{"formula": "H adatom on the Sc-terminated ScSi(010) surface", "case": "axes c < a < b, 1.7 H atoms/nm², most stable site", "xc": "r2SCAN+rVV10 on rescaled rev-vdW-DF2 geometries", "remark": "the same calculation in rev-vdW-DF2 missed its lab check on pure metals", "energy change per hydrogen atom adsorbed from H2 gas (negative if energy is released) [eV]": -0.39}
{"formula": "H-covered GaN(0001)-2×2 with N adatoms", "case": "reaction GaCl(g) → GaCl* (adsorption of a growth species), 1.05 nm² cell", "xc": "HSE06-D3(BJ)//r2SCAN+rVV10", "remark": "not checked against measurements; a bond of the slab itself opens", "energy of adsorption (negative when energetically favourable) [eV]": -1.84}
{"formula": "AlCl3 adsorbed on Si(111), with one H on each top Si atom", "case": "coverage 0.87 per nm², intact", "xc": "HSE06-D3//r2SCAN+rVV10", "remark": "not checked against measurements", "adsorption energy using one-half the total energy of free Al2Cl6 as the zero [eV]": -0.11}
{"formula": "(001)-oriented GaP (2×2 surface, H-covered)", "case": "reaction As2(g) → As2* (adsorption of a growth species), one H on each dimer, 1.18 nm² cell", "xc": "HSE06-D3(BJ)//r2SCAN+rVV10", "remark": "not checked against measurements", "adsorption energy (negative if bound) [eV]": -0.94}
{"formula": "2×2-reconstructed AlN(0001) surface with N adatoms and H coverage", "case": "reaction GaCl(g) → GaCl* (adsorption of a growth species), 1.00 nm² surface cell", "xc": "rev-vdW-DF2//r2SCAN+rVV10", "remark": "not checked against measurements; a bond of the slab itself opens", "energy of adsorption (negative when energetically favourable) [eV]": -0.88}
{"formula": "AlMe2Cl adsorbed on amorphous HfO2 with 6.7 F per nm²", "case": "adsorbed without dissociation, 0.84/nm²", "xc": "r2SCAN+rVV10", "remark": "not checked against measurements; one small patch, and a learned potential made the glass; the surface is metastable, as it has a lower form", "adsorption energy relative to half a free dimethylaluminium chloride molecule, [AlMe2Cl]2 [eV]": -1.31}
{"formula": "AlMe3 adsorbed on β-Si3N4(0001) with 6.0 Si-H and 6.0 NH per nm²", "case": "adsorbed without dissociation, 0.67/nm²", "xc": "HSE06-D3//r2SCAN+rVV10", "remark": "not checked against measurements", "adsorption energy relative to ½ Al2Me6 [eV]": -0.58}
{"formula": "AlMe3 adsorbed on hydroxylated α-Al2O3(0001), with 15.3 bridging OH per nm²", "case": "adsorbed without dissociation, 0.73/nm²", "xc": "HSE06-D3//r2SCAN+rVV10", "remark": "not checked against measurements", "adsorption energy relative to ½ Al2Me6 [eV]": -1.25}
{"formula": "one HF molecule on free-standing graphene with a divacancy", "xc": "rev-vdW-DF2 on r2SCAN+rVV10 geometries", "remark": "r2SCAN+rVV10 missed its lab check on the few such cases measured; the molecule can also react with the sheet", "physical adsorption energy (negative = energetically favorable) [eV]": -0.172}
{"formula": "atomic Si on the Mo(111) surface", "case": "1.9 Si atoms/nm², most stable site", "xc": "RPBE on rescaled rev-vdW-DF2 geometries", "remark": "the same calculation in rev-vdW-DF2 missed its lab check on pure metals", "adsorption energy (Si taken from solid Si, negative if exothermic) [eV]": -1.58}
{"formula": "adsorbed H atom on NiAl(110) with mixed Al–Ni termination", "case": "most favorable site, 1.4 H atoms nm⁻²", "xc": "rev-vdW-DF2", "remark": "this method missed its lab check on pure metals", "energy change per hydrogen atom adsorbed from H2 gas (negative if energy is released) [eV]": -0.34}
{"formula": "one O2 molecule on free-standing monolayer h-BN with a four-atom hole (one N and its three neighbours) whose 6 rim atoms are replaced by O", "xc": "RPBE-D3(0) on r2SCAN+rVV10 geometries", "remark": "r2SCAN+rVV10 missed its lab check on the few such cases measured", "physical adsorption energy (negative = energetically favorable) [eV]": -0.088}
{"formula": "AlCl3 adsorbed on amorphous InGaZnO4 with 6.9 OH per nm²", "case": "coverage 0.86 per nm², intact", "xc": "HSE06-D3//r2SCAN+rVV10", "remark": "not checked against measurements; one small patch, and a learned potential made the glass; the surface is metastable, as it has a lower form; a bond of the surface opens", "adsorption energy using one-half the total energy of free Al2Cl6 as the zero [eV]": -2.20}
{"formula": "C adatom on Nb(110)", "case": "most favorable site, 1.6 C atoms nm⁻²", "xc": "r2SCAN+rVV10 on rescaled rev-vdW-DF2 geometries", "remark": "the same calculation in rev-vdW-DF2 missed its lab check on pure metals", "C adatom binding energy (gas reference: CH4 − 2 H2, exothermic negative) [eV]": 0.30}
{"formula": "S adatom on the Si-terminated CoSi2(111) surface", "case": "most favorable site, 2.0 S atoms nm⁻²", "xc": "rev-vdW-DF2", "remark": "this method missed its lab check on pure metals; the thin clean slab is slightly more stable with its upper planes slid", "E_ads(S) vs. H2S(g) − H2(g) (exothermic if < 0) [eV]": -1.14}
{"formula": "N adatom on Ta(110)", "case": "most favorable site, 1.6 N atoms nm⁻²", "xc": "BEEF-vdW on rescaled rev-vdW-DF2 geometries", "remark": "the same calculation in rev-vdW-DF2 missed its lab check on pure metals", "adsorption energy of N relative to gas-phase NH3 − 3/2 H2 (negative = exothermic) [eV]": -1.94}